Calculated properties

[rev-vdW-DF2] SnPt2Se6 (space group R-3): density of states within about 0.4 eV of the Fermi energy = 0.168 states/eV per atom
[r²SCAN+SOC] Hf4IrAu (space group P4/mmm): density of states within about 0.4 eV of the Fermi energy = 0.532 states/eV per atom
[PBEsol] Zr6Ti4CuAg (space group I4/mmm): density of states within about 0.4 eV of the Fermi energy = 1.132 states/eV per atom
[rVV10] In5GaAs2Bi4 (space group C2): density of states within about 0.4 eV of the Fermi energy = 0.130 states/eV per atom
[r2SCAN] NiPd2Sn (space group P4/mmm): density of states within about 0.4 eV of the Fermi energy = 0.616 states/eV per atom, VRH shear modulus G = 68.33 GPa, E_Hill = 181.1 GPa, maximum zone-centre vibrational frequency of the computational cell = 240.1 cm⁻¹, Pd3Sn–Ni3Sn mixing energy (Pm-3m endmembers as reference) = 44.08 meV atom⁻¹, νH = 0.325
[r2SCAN] HfCo2Ag (space group P4/mmm): density of states within about 0.4 eV of the Fermi energy = 0.452 states/eV per atom, spin polarization P close to the Fermi level = -63.46 %, maximum zone-centre vibrational frequency of the computational cell = 250.6 cm⁻¹, maximum spin magnetic moment on a single atom = 0.798 Bohr magnetons
[HSEsol] Li3Cu2 (space group Fmmm): density of states within about 0.4 eV of the Fermi energy = 0.291 states/eV per atom
[PBEsol] Pt10InGa (space group C2/m): density of states within about 0.4 eV of the Fermi energy = 0.826 states/eV per atom, VRH shear modulus G = 66.36 GPa, E_Hill = 183.0 GPa, maximum zone-centre vibrational frequency of the computational cell = 202.8 cm⁻¹, Pt5In–Pt5Ga mixing energy (Cmmm endmembers as reference) = 7.267 meV atom⁻¹, νH = 0.379
[rVV10] Ge2SSe3 (space group C2/m): density of states within about 0.4 eV of the Fermi energy = 0.408 states/eV per atom
[HSE06] La2CoRhSi6 (space group Amm2): density of states within about 0.4 eV of the Fermi energy = 0.271 states/eV per atom, VRH shear modulus G = 78.03 GPa, E_Hill = 194.4 GPa, maximum zone-centre vibrational frequency of the computational cell = 397.4 cm⁻¹, νH = 0.246, isotropic aggregate VP = 6.267 km s⁻¹
[PBEsol] SmNi2P2 (space group Fmmm), +3% biaxial strain parallel to (001), zero out-of-plane strain: density of states within about 0.4 eV of the Fermi energy = 1.814 states/eV per atom, maximum zone-centre vibrational frequency of the computational cell = 334.3 cm⁻¹, maximum spin magnetic moment on a single atom = 5.469 Bohr magnetons, elastic strain energy = 23.88 meV atom⁻¹, direction-averaged in-plane stress σip (positive for tension) = 8.325 GPa
[LDA] Pd2Al3Sn (space group Pn-3m): density of states within about 0.4 eV of the Fermi energy = 0.350 states/eV per atom
[rSCAN] NbSi5C6 (space group P3m1): density of states within about 0.4 eV of the Fermi energy = 0.212 states/eV per atom
[WC] MgHg3Se4 (space group Pm-3m): density of states within about 0.4 eV of the Fermi energy = 0.367 states/eV per atom
[mBEEF] HfW3Se7Te (space group P3m1): density of states within about 0.4 eV of the Fermi energy = 0.150 states/eV per atom
[mTASK] Mg3Hg3Zn2O8 (space group P4mm), at the lattice parameters of Mg3Cd3Zn2O8: density of states within about 0.4 eV of the Fermi energy = 0.053 states/eV per atom
[HSE06] CaIn2Zn2 (space group Fmmm): density of states within about 0.4 eV of the Fermi energy = 0.342 states/eV per atom, maximum zone-centre vibrational frequency of the computational cell = 228.4 cm⁻¹
[AM05] TaPt (space group Pmma): density of states within about 0.4 eV of the Fermi energy = 0.757 states/eV per atom
[LAK] Ca2HfZrSb3P (space group Pm): density of states within about 0.4 eV of the Fermi energy = 0.207 states/eV per atom
[HSE06] RhAu2Zn3 (space group P4/mmm): density of states within about 0.4 eV of the Fermi energy = 0.204 states/eV per atom
[BEEF-vdW] Ca2N2H (space group C2/c): density of states within about 0.4 eV of the Fermi energy = 0.384 states/eV per atom
[r²SCAN+SOC] Mg6NiPtPd4 (space group I4/mmm), under uniaxial strain of -1.6% in the [001] direction: density of states within about 0.4 eV of the Fermi energy = 0.308 states/eV per atom
[r²SCAN+SOC] YHf2Ir2 (space group Fmmm): density of states within about 0.4 eV of the Fermi energy = 0.733 states/eV per atom
[WC] NbMo2In9 (space group Fmmm): density of states within about 0.4 eV of the Fermi energy = 0.454 states/eV per atom, spin polarization P close to the Fermi level = 19.47 %, maximum spin magnetic moment on a single atom = 0.778 Bohr magnetons
[PBEsol] La5ScIn2N2 (space group I4/mmm): density of states within about 0.4 eV of the Fermi energy = 0.584 states/eV per atom, VRH shear modulus G = 46.29 GPa, E_Hill = 115.4 GPa, maximum zone-centre vibrational frequency of the computational cell = 411.6 cm⁻¹, νH = 0.246, isotropic aggregate VP = 4.510 km s⁻¹
[SCAN] Ag4Zn2InGa (space group Cmmm): density of states within about 0.4 eV of the Fermi energy = 0.275 states/eV per atom
[PBEsol] Zn9Al2Ga (space group P-1): density of states within about 0.4 eV of the Fermi energy = 0.279 states/eV per atom, maximum zone-centre vibrational frequency of the computational cell = 285.1 cm⁻¹, Zn3Al–Zn3Ga mixing energy (C2/m endmembers as reference) = -0.527 meV atom⁻¹
[PBEsol] SrLaZn2Si2 (space group C2/m): density of states within about 0.4 eV of the Fermi energy = 0.404 states/eV per atom, maximum zone-centre vibrational frequency of the computational cell = 321.7 cm⁻¹
[rVV10] Pt2Se3S (space group P2/m): density of states within about 0.4 eV of the Fermi energy = 0.205 states/eV per atom, maximum zone-centre vibrational frequency of the computational cell = 296.2 cm⁻¹, PtS2–PtSe2 mixing energy (R-3m endmembers as reference) = 4.584 meV atom⁻¹
[r2SCAN] NiBiSe (space group Pmn21): density of states within about 0.4 eV of the Fermi energy = 0.524 states/eV per atom
[SCAN+rVV10] BaAlP2O8 (space group P-3m1): density of states within about 0.4 eV of the Fermi energy = 0.488 states/eV per atom
[r²SCAN+rVV10] ScHfRu2 (space group Immm): density of states within about 0.4 eV of the Fermi energy = 0.495 states/eV per atom